Calculated properties

We ran r²SCAN on the LaRhIn2 (001) surface (space group Cmcm, No. 63) (15.8 Å film) and found that its surface energy is 1.17 J/m2.

When the (10-10) surface of Y3CuAl3Si2 (space group P-62m) (11.9 Å film) is calculated with HISS (remark: doubtful: it includes the strain energy of another functional's geometry), the surface energy is 1.29 J/m2.

We ran r²SCAN on the point defect V(Zr)⁰ in ZrRuAl (space group P31m, No. 157) (27-atom cell) and found that its mean radial displacement of the defect's first coordination shell (positive outward) is -0.048 Å and its maximum displacement of a host atom from its unrelaxed position is 0.245 Å.

We ran r²SCAN on Ba2PdAg3Bi4 (space group P-4m2, No. 115) and found that its E_form is -0.50 eV per atom.

We ran GW (G0W0@r²SCAN) on the point defect V(O)⁰ (site 8 of 8) in Cd4Sn5GeO16 (space group P-1, No. 2) (26-atom cell) and found that its computed maximum bandgap in the neighbourhood of the Fermi energy is 2.203 eV and its computed HOMO-LUMO gap is 2.203 eV.

We ran r²SCAN+D3(BJ)+SOC on AgSn4Se5 (space group I4/m) and found that its mean density of states in a window of roughly ±0.2 eV centred on EF is 0.301 states/eV per atom.

We ran GGA-PBEsol on double perovskite barium holmium niobate and found that its magnetic moment is 0.40 Bohr magnetons per atom.

When Mo substituting for Ta in KNaLaTaO5 (space group P4/nmm) (1 in 4) is calculated with HSE06 (remark: doubtful: two programs disagree under PBEsol), the highest spin moment of any atom is 0.523 μB.

When the VNbO4 (010) surface (space group Cmm2, No. 35) (10.0 Å film) is calculated with HISS, the mean density of states in a window of roughly ±0.2 eV centred on EF is 0.132 states/eV per atom, the degree of spin polarisation around EF is 100 % and the highest spin moment of any atom is 1.632 μB.

When Hf2PdNi3Al2 (space group P-4m2, No. 115) is calculated with SG4, the mean density of states in a window of roughly ±0.4 eV centred on EF is 0.638 states/eV per atom.

When Y3GaSe2 (space group Immm, No. 71) is calculated with GGA-PBEsol, the mean density of states in a window of roughly ±0.2 eV centred on EF is 0.229 states/eV per atom.

We ran r²SCAN on the (111) surface of Ti2Co6B (space group Fm-3m) (16.7 Å film) (remark: doubtful) and found that its surface energy is 2.67 J/m2.

When RuCo2Cu (space group P4/mmm, No. 123) is calculated with GGA-PBEsol, the lattice parameter a is 3.632 Å and the cell parameter along the c axis is 3.516 Å.

We ran r²SCAN on the Nb2WMo3 (010) surface (space group Cmmm, No. 65) (6.7 Å film) and found that its work function φ is 4.70 eV.

When the point defect C(S) (4-fold site) in trivanadium tetrasulfide (V3S4) (space group P63/m, No. 176) (1 in 16) is calculated with GGA-PBEsol, the mean density of states in a window of roughly ±0.4 eV centred on EF is 0.599 states/eV per atom.

We ran r²SCAN on the point defect Cu(Sc)⁰ in YSc2Cu (space group Cmcm, No. 63) (32-atom cell) and found that its maximum displacement of a host atom from its unrelaxed position is 0.221 Å.